DFT results

Crystal  Symmetry  Case  Functional  Calculated band-gap energy [eV]
BaTlAs  P3m1, No. 156  -  optB88-vdW  1.1
ScFeSi(1 0 0) surface  I4/mmm, No. 139  7.7 Å thick layer  HISS  0.0
monoclinic InGaAl2NP3  Cm, monoclinic  -  hybrid DFT (HSE06)  0.2
AgAuHg$_2$S$_2$  P$\bar{1}$, No. 2  -  hybrid DFT (HSE06)  1.6
CaAg$_2$In  -  (10-10) film, thickness ≈ 8 Å, indices referred to the ordered cell, Cd substituted for the outermost Ag  hybrid DFT (HSE06)  0.0
MoPt$_2$Ag(1 1 0) surface  P4/mmm, No. 123  3.9 Å thick layer  hybrid DFT (HSE06)  0.0
GeSi$_5$(0 1 0) surface  P2$_1$/m, No. 11  d$_{slab}$ = 5.8 Å, hydrogen termination  DFT-LDA  1.4
ordered Ta$_{0.5}$Nb$_{0.5}$Mo(1 1 0) surface  P4/mmm, No. 123  9.0 Å thick layer  DFT (r2SCAN)  0.0
Ba$_5$ZnIn$_2$(0 1 0) surface  Pbam, No. 55  21.2 Å thick layer  hybrid DFT (HSE06)  0.0
La2OSe2  Cmc21  (110) surface, 16.1 Å film  optPBE-vdW  1.4
KGeNO(1 0 0) surface  Pca2$_1$, No. 29  11.5 Å thick layer  HISS+SOC  4.4
BaV$_2$CoO$_8$(11$\bar{2}$0) surface  P$\bar{3}$, No. 147  7.7 Å thick layer  hybrid DFT (HSE06)  2.3
IrPdSi$_2$(0 1 0) surface  Pmc2$_1$, No. 26  6.1 Å thick layer  hybrid DFT (HSE06)  0.0
NiPd$_2$Si$_4$  C2/m, No. 12  -  LDA (VWN)  0.0
La2Y3Bi4Sb  Imm2  -  DFT (PBEsol)  0.0
CdAl4As4Se  R3m  -  N12-SX  2.4